Relaxed structures from a DFT study of the gas-phase ligand exchange MoH2(EtCp)2 + AlH3 → MoH3(EtCp) + AlH2(EtCp)

They can include metastable forms and fragments. Learned potentials proposed many of the starting structures.

The reactants' complex (1 Al, 14 C, 23 H and 1 Mo atoms, singlet), relaxed in ωB97X-D3(BJ):
39
pbc="F F F"
Mo -0.704 0.661 -0.418
C 2.294 -0.079 2.16
H 1.809 -0.937 1.671
H 3.108 0.276 1.507
H 2.753 -0.437 3.093
C 1.277 1.019 2.457
H 1.763 1.838 3.016
H 0.477 0.63 3.103
C 0.638 1.649 1.25
C -0.648 2.263 1.226
H -1.346 2.26 2.062
C -0.861 2.877 -0.047
H -1.727 3.466 -0.339
C 0.307 2.614 -0.826
H 0.491 2.96 -1.842
C 1.217 1.839 -0.036
H 2.2 1.489 -0.347
C 1.81 -2.463 -1.133
H 2.284 -3.369 -0.726
H 2.137 -1.606 -0.524
H 2.194 -2.321 -2.157
C 0.291 -2.596 -1.112
H -0.069 -2.841 -0.101
H -0.022 -3.43 -1.763
C -0.438 -1.367 -1.579
C 0.074 -0.317 -2.375
H 1.109 -0.216 -2.698
C -0.987 0.599 -2.67
H -0.896 1.496 -3.28
C -2.173 0.138 -2.043
H -3.167 0.575 -2.111
C -1.82 -1.065 -1.337
H -2.513 -1.695 -0.778
H -2.169 0.636 0.4
H -0.169 -0.493 0.667
Al -1.993 -0.831 1.678
H -1.636 -0.01 3.013
H -3.572 -0.915 1.349
H -1.322 -2.298 1.592

An intermediate (1 Al, 14 C, 23 H and 1 Mo atoms, singlet), relaxed in ωB97X-D3(BJ):
39
pbc="F F F"
Mo 0.502 0.494 -0.477
C -3.271 -0.892 -0.228
H -4.275 -0.892 0.223
H -2.543 -1.147 0.556
H -3.25 -1.69 -0.987
C -2.953 0.469 -0.836
H -3.04 1.258 -0.073
H -3.698 0.709 -1.615
C -1.594 0.575 -1.478
C -0.836 -0.471 -2.083
H -1.1 -1.526 -2.092
C 0.298 0.115 -2.732
H 1.072 -0.419 -3.28
C 0.243 1.517 -2.536
H 0.975 2.239 -2.894
C -0.904 1.803 -1.742
H -1.229 2.792 -1.425
C -0.755 -0.558 3.213
H -1.433 -1.055 3.925
H -1.324 0.226 2.688
H 0.036 -0.062 3.796
C -0.173 -1.57 2.232
H 0.365 -2.352 2.798
H -0.977 -2.092 1.689
C 0.823 -1.024 1.243
C 1.745 0.06 1.404
H 1.713 0.706 2.284
C 3.017 -0.186 0.589
H 3.756 -0.825 1.11
C 2.27 -0.884 -0.55
H 2.751 -1.181 -1.485
C 1.14 -1.6 -0.02
H 0.609 -2.442 -0.467
H -0.705 0.382 0.647
H 0.148 1.792 0.518
Al 3.357 1.55 -0.259
H 3.618 2.847 0.645
H 3.98 1.533 -1.741
H 1.639 1.798 -0.561
